{"formula": "tetragonal YCuSb2", "sg": "P4/nmm", "xc": "DFT (PBEsol)", "mean density of states in a window of roughly ±0.2 eV centred on EF [states/eV per atom]": 0.301}
{"formula": "rhombohedral CsClF6", "sg": "R-3", "case": "(11-20) facet, 3.9 Å thick", "xc": "HSEsol", "E_vac − E_VBM [eV]": 8.69}
{"formula": "orthorhombic ordered In0.75Ga0.25Te0.25Se0.75", "sg": "Pmn21", "case": "neutral Ga_i, pure-element reservoirs, 32-atom supercell", "xc": "r2SCAN+D3(BJ)", "remark": "doubtful", "E_form [eV]": 1.37}
{"formula": "NiCu2Al", "sg": "R3m", "case": "(11-20) surface, 3.9 Å film", "xc": "HISS", "computed energy gap [eV]": 0.00}
{"formula": "orthorhombic Co2Pd6Ni", "sg": "Fmmm", "case": "(100) facet, 7.6 Å thick", "xc": "DFT (PBEsol)", "γ_surf [J m-2]": 2.10}
{"formula": "tetragonal LaIrAl6", "sg": "P4/mmm", "case": "neutral V_Ir, supercell size: 32 atoms", "xc": "OFR2", "mean density of states in a window of roughly ±0.4 eV centred on EF [states/eV per atom]": 0.322}
{"formula": "monoclinic CsSnSb", "sg": "C2/m", "case": "(010) facet, 8.9 Å thick", "xc": "r2SCAN+SOC", "remark": "doubtful: it includes the strain energy of another functional's geometry", "γ_surf [J m-2]": 0.28}
{"formula": "CdHg4S2Se3", "sg": "I-4m2", "xc": "PET-OMat-S (machine-learned potential)", "volume [A^3/atom]": 29.1}
{"formula": "Sc2Pd2Ga", "sg": "Immm", "case": "(100) surface, 8.5 Å film", "xc": "DFT (PBEsol)", "vacuum work function [eV]": 4.17}
{"formula": "cubic ZrAuZn2", "sg": "F-43m", "xc": "PET-OMat-S (machine-learned potential)", "volume [A^3/atom]": 17.4}
{"formula": "rhombohedral Y2Co3Rh", "sg": "R-3m", "xc": "DFT (LDA)", "remark": "not the ground state", "mean density of states in a window of roughly ±0.4 eV centred on EF [states/eV per atom]": 1.292, "largest local spin magnetic moment μ_spin [Bohr magnetons]": 0.000}
{"formula": "tetragonal CaAg2GaS4", "sg": "I-42m", "xc": "DFT (r2SCAN)", "mean density of states in a window of roughly ±0.4 eV centred on EF [states/eV per atom]": 0.232}
{"formula": "CoAgAl2", "sg": "Fm-3m", "xc": "EAM (force field)", "elastic stiffness constant C11 [GPa]": 25.36, "elastic stiffness constant C12 [GPa]": 79.58, "elastic stiffness constant C44 [GPa]": 27.17}
{"formula": "orthorhombic CaMg2S3", "sg": "Immm", "xc": "DFT (PBEsol)", "remark": "without LO-TO splitting", "ω_max(Γ) [cm^-1]": 326}
{"formula": "rhombohedral MgCdZn4S6", "sg": "R3", "xc": "hybrid DFT (HSE06)", "computed largest Eg near the Fermi energy [eV]": 3.271, "computed HOMO-LUMO energy gap ΔEHL [eV]": 3.271}
{"formula": "trigonal LiAcSbH", "sg": "P3m1", "xc": "r2SCAN+D4", "computed largest Eg near the Fermi energy [eV]": 1.740, "computed HOMO-LUMO energy gap ΔEHL [eV]": 1.740}